First-principles data

LaTeCl in P4/nmm by r2SCAN + SOC -> valence-band ΔSO 0.84 eV, valence-band spin-splitting energy 0.00 meV, valence-band linear Rashba/Dresselhaus spin-splitting coefficient 0.00 eV Å, energy separation of the spin-split conduction bands 0.00 meV, conduction-band spin-splitting constant α 0.00 eV Å
Ba3AsN in C2/m by r2SCAN + SOC -> valence-band ΔSO 0.23 eV, valence-band spin-splitting energy 0.00 meV, valence-band linear Rashba/Dresselhaus spin-splitting coefficient 0.00 eV Å, energy separation of the spin-split conduction bands 0.00 meV, conduction-band spin-splitting constant α 0.00 eV Å
Li2GaAlSe4 in I-4 by r2SCAN + SOC -> valence-band ΔSO 0.39 eV, valence-band spin-splitting energy 0.00 meV, valence-band linear Rashba/Dresselhaus spin-splitting coefficient 0.14 eV Å, energy separation of the spin-split conduction bands 0.00 meV
ordered Mg0.5Cd0.5Se in Cm by r2SCAN + SOC -> valence-band ΔSO 0.36 eV, valence-band spin-splitting energy 0.00 meV, valence-band linear Rashba/Dresselhaus spin-splitting coefficient 0.15 eV Å, energy separation of the spin-split conduction bands 0.00 meV
CaMg2As2 in P-3m1 by r2SCAN + SOC -> valence-band ΔSO 0.28 eV, valence-band spin-splitting energy 0.00 meV, valence-band linear Rashba/Dresselhaus spin-splitting coefficient 0.00 eV Å, energy separation of the spin-split conduction bands 0.00 meV, conduction-band spin-splitting constant α 0.00 eV Å
K2Cd2OSe2 in C2/m by r2SCAN + SOC -> valence-band ΔSO 0.23 eV, valence-band spin-splitting energy 0.00 meV, valence-band linear Rashba/Dresselhaus spin-splitting coefficient 0.00 eV Å, energy separation of the spin-split conduction bands 0.00 meV, conduction-band spin-splitting constant α 0.00 eV Å
Cs3Y2ScSe6 in C2/m by r2SCAN + SOC -> valence-band ΔSO 0.41 eV, valence-band spin-splitting energy 0.00 meV, valence-band linear Rashba/Dresselhaus spin-splitting coefficient 0.00 eV Å, energy separation of the spin-split conduction bands 0.00 meV, conduction-band spin-splitting constant α 0.00 eV Å
α-LiMgP by r2SCAN + SOC -> valence-band ΔSO 0.052 eV, valence-band spin-splitting energy 0.00 meV, energy separation of the spin-split conduction bands 0.00 meV
Ba3Sr3Sb2N2 in P63/mmc by r2SCAN + SOC -> valence-band ΔSO 0.26 eV, valence-band spin-splitting energy 0.00 meV, valence-band linear Rashba/Dresselhaus spin-splitting coefficient 0.00 eV Å, energy separation of the spin-split conduction bands 0.00 meV, conduction-band spin-splitting constant α 0.00 eV Å
La2Ti2O7 pyrochlore by r2SCAN + SOC -> valence-band ΔSO 0.031 eV, valence-band spin-splitting energy 0.00 meV, valence-band linear Rashba/Dresselhaus spin-splitting coefficient 0.00 eV Å, energy separation of the spin-split conduction bands 0.00 meV, conduction-band spin-splitting constant α 0.00 eV Å
MgHgSi2P4 in I-4 by r2SCAN + SOC -> valence-band ΔSO 0.11 eV, valence-band spin-splitting energy 0.00 meV, energy separation of the spin-split conduction bands 2 meV
HgCdSnSe4 in I-4 by r2SCAN + SOC -> valence-band ΔSO 0.34 eV, valence-band spin-splitting energy 0.00 meV, valence-band linear Rashba/Dresselhaus spin-splitting coefficient 0.21 eV Å, energy separation of the spin-split conduction bands 0.00 meV, conduction-band spin-splitting constant α 0.06 eV Å
spinel Y2CdSe4 by r2SCAN + SOC -> valence-band ΔSO 0.40 eV, valence-band spin-splitting energy 0.00 meV, valence-band linear Rashba/Dresselhaus spin-splitting coefficient 0.00 eV Å, energy separation of the spin-split conduction bands 0.00 meV, conduction-band spin-splitting constant α 0.00 eV Å
SrAcAsSe in R3m by r2SCAN + SOC -> valence-band ΔSO 0.32 eV, valence-band spin-splitting energy 0.00 meV, energy separation of the spin-split conduction bands 4 meV, conduction-band spin-splitting constant α 0.26 eV Å
ordered CuI0.5Br0.5 in I-42d by r2SCAN + SOC -> valence-band ΔSO 0.23 eV, valence-band spin-splitting energy 0.00 meV, energy separation of the spin-split conduction bands 0.00 meV
Na2Y2SnS6 in C2/m by r2SCAN + SOC -> valence-band ΔSO 0.11 eV, valence-band spin-splitting energy 0.00 meV, valence-band linear Rashba/Dresselhaus spin-splitting coefficient 0.00 eV Å, energy separation of the spin-split conduction bands 0.00 meV, conduction-band spin-splitting constant α 0.00 eV Å